Computed values

1T-CoTe2(0001) slab, no spin; r2SCAN+D4; work function: 5.07 eV